Relaxed structures from a DFT study of GaSb (F-43m); in hydrostatic tension

They can include metastable forms, forms that only their symmetry keeps from distorting, and reference structures, such as a clean host or a free molecule. Many lattices were held, and may come from another functional.

The crystal (GaSb), relaxed in r2SCAN with its hydrostatic tensile strain held at 0.8%:
{"group": "F-43m", "cell": {"a": 6.184}, "sites": [["Ga", "4a", 0, 0, 0], ["Sb", "4d", 0.25, 0.25, 0.75]]}

The crystal (GaSb), relaxed in r2SCAN with its hydrostatic tensile strain held at 2%:
{"group": "F-43m", "cell": {"a": 6.258}, "sites": [["Ga", "4a", 0, 0, 0], ["Sb", "4d", 0.25, 0.25, 0.75]]}

The crystal (GaSb), relaxed in r2SCAN with its hydrostatic tensile strain held at 4%:
{"group": "F-43m", "cell": {"a": 6.381}, "sites": [["Ga", "4a", 0, 0, 0], ["Sb", "4d", 0.25, 0.25, 0.75]]}

The crystal (GaSb), relaxed in r2SCAN with its hydrostatic tensile strain held at 6%:
{"group": "F-43m", "cell": {"a": 6.503}, "sites": [["Ga", "4a", 0, 0, 0], ["Sb", "4d", 0.25, 0.25, 0.75]]}

The crystal (GaSb), relaxed in r2SCAN with its hydrostatic tensile strain held at 8%:
{"group": "F-43m", "cell": {"a": 6.626}, "sites": [["Ga", "4a", 0, 0, 0], ["Sb", "4d", 0.25, 0.25, 0.75]]}

The crystal (GaSb), relaxed in r2SCAN with its hydrostatic tensile strain held at 10%:
{"group": "F-43m", "cell": {"a": 6.749}, "sites": [["Ga", "4a", 0, 0, 0], ["Sb", "4d", 0.25, 0.25, 0.75]]}

The crystal (GaSb), relaxed in r2SCAN with its hydrostatic tensile strain held at 12%:
{"group": "F-43m", "cell": {"a": 6.871}, "sites": [["Ga", "4a", 0, 0, 0], ["Sb", "4d", 0.25, 0.25, 0.75]]}

The crystal (GaSb), relaxed in r2SCAN with its hydrostatic tensile strain held at 14%:
{"group": "F-43m", "cell": {"a": 6.994}, "sites": [["Ga", "4a", 0, 0, 0], ["Sb", "4d", 0.25, 0.25, 0.75]]}

The crystal (GaSb), relaxed in r2SCAN with its hydrostatic tensile strain held at 16%:
{"group": "F-43m", "cell": {"a": 7.117}, "sites": [["Ga", "4a", 0, 0, 0], ["Sb", "4d", 0.25, 0.25, 0.75]]}

The crystal (GaSb), relaxed in r2SCAN with its hydrostatic tensile strain held at 18%:
{"group": "F-43m", "cell": {"a": 7.24}, "sites": [["Ga", "4a", 0, 0, 0], ["Sb", "4d", 0.25, 0.25, 0.75]]}

The crystal (GaSb), relaxed in PBEsol with its hydrostatic tensile strain held at 0.8%:
{"group": "F-43m", "cell": {"a": 6.162}, "sites": [["Ga", "4a", 0, 0, 0], ["Sb", "4d", 0.25, 0.25, 0.75]]}

The crystal (GaSb), relaxed in PBEsol with its hydrostatic tensile strain held at 2%:
{"group": "F-43m", "cell": {"a": 6.235}, "sites": [["Ga", "4a", 0, 0, 0], ["Sb", "4d", 0.25, 0.25, 0.75]]}

The crystal (GaSb), relaxed in PBEsol with its hydrostatic tensile strain held at 4%:
{"group": "F-43m", "cell": {"a": 6.357}, "sites": [["Ga", "4a", 0, 0, 0], ["Sb", "4d", 0.25, 0.25, 0.75]]}

The crystal (GaSb), relaxed in PBEsol with its hydrostatic tensile strain held at 6%:
{"group": "F-43m", "cell": {"a": 6.479}, "sites": [["Ga", "4b", 0, 0, 0.5], ["Sb", "4c", 0.25, 0.25, 0.25]]}

The crystal (GaSb), relaxed in PBEsol with its hydrostatic tensile strain held at 8%:
{"group": "F-43m", "cell": {"a": 6.602}, "sites": [["Ga", "4b", 0, 0, 0.5], ["Sb", "4c", 0.25, 0.25, 0.25]]}

The crystal (GaSb), relaxed in PBEsol with its hydrostatic tensile strain held at 10%:
{"group": "F-43m", "cell": {"a": 6.724}, "sites": [["Ga", "4b", 0, 0, 0.5], ["Sb", "4c", 0.25, 0.25, 0.25]]}

The crystal (GaSb), relaxed in PBEsol with its hydrostatic tensile strain held at 12%:
{"group": "F-43m", "cell": {"a": 6.846}, "sites": [["Ga", "4b", 0, 0, 0.5], ["Sb", "4c", 0.25, 0.25, 0.25]]}

The crystal (GaSb), relaxed in PBEsol with its hydrostatic tensile strain held at 14%:
{"group": "F-43m", "cell": {"a": 6.968}, "sites": [["Ga", "4b", 0, 0, 0.5], ["Sb", "4c", 0.25, 0.25, 0.25]]}

The crystal (GaSb), relaxed in PBEsol with its hydrostatic tensile strain held at 16%:
{"group": "F-43m", "cell": {"a": 7.091}, "sites": [["Ga", "4b", 0, 0, 0.5], ["Sb", "4c", 0.25, 0.25, 0.25]]}

The crystal (GaSb), relaxed in PBEsol with its hydrostatic tensile strain held at 18%:
{"group": "F-43m", "cell": {"a": 7.213}, "sites": [["Ga", "4b", 0, 0, 0.5], ["Sb", "4c", 0.25, 0.25, 0.25]]}

The crystal (GaSb), relaxed in RPBE with its hydrostatic tensile strain held at 0.8%:
{"group": "F-43m", "cell": {"a": 6.334}, "sites": [["Ga", "4a", 0, 0, 0], ["Sb", "4d", 0.25, 0.25, 0.75]]}

The crystal (GaSb), relaxed in RPBE with its hydrostatic tensile strain held at 2%:
{"group": "F-43m", "cell": {"a": 6.409}, "sites": [["Ga", "4a", 0, 0, 0], ["Sb", "4d", 0.25, 0.25, 0.75]]}

The crystal (GaSb), relaxed in RPBE with its hydrostatic tensile strain held at 4%:
{"group": "F-43m", "cell": {"a": 6.535}, "sites": [["Ga", "4a", 0, 0, 0], ["Sb", "4d", 0.25, 0.25, 0.75]]}

The crystal (GaSb), relaxed in RPBE with its hydrostatic tensile strain held at 6%:
{"group": "F-43m", "cell": {"a": 6.66}, "sites": [["Ga", "4a", 0, 0, 0], ["Sb", "4d", 0.25, 0.25, 0.75]]}

The crystal (GaSb), relaxed in RPBE with its hydrostatic tensile strain held at 8%:
{"group": "F-43m", "cell": {"a": 6.786}, "sites": [["Ga", "4a", 0, 0, 0], ["Sb", "4d", 0.25, 0.25, 0.75]]}

The crystal (GaSb), relaxed in RPBE with its hydrostatic tensile strain held at 10%:
{"group": "F-43m", "cell": {"a": 6.912}, "sites": [["Ga", "4a", 0, 0, 0], ["Sb", "4d", 0.25, 0.25, 0.75]]}

The crystal (GaSb), relaxed in RPBE with its hydrostatic tensile strain held at 12%:
{"group": "F-43m", "cell": {"a": 7.037}, "sites": [["Ga", "4a", 0, 0, 0], ["Sb", "4d", 0.25, 0.25, 0.75]]}

The crystal (GaSb), relaxed in RPBE with its hydrostatic tensile strain held at 14%:
{"group": "F-43m", "cell": {"a": 7.163}, "sites": [["Ga", "4a", 0, 0, 0], ["Sb", "4d", 0.25, 0.25, 0.75]]}

The crystal (GaSb), relaxed in RPBE with its hydrostatic tensile strain held at 16%:
{"group": "F-43m", "cell": {"a": 7.289}, "sites": [["Ga", "4a", 0, 0, 0], ["Sb", "4d", 0.25, 0.25, 0.75]]}

The crystal (GaSb), relaxed in RPBE with its hydrostatic tensile strain held at 18%:
{"group": "F-43m", "cell": {"a": 7.414}, "sites": [["Ga", "4a", 0, 0, 0], ["Sb", "4d", 0.25, 0.25, 0.75]]}
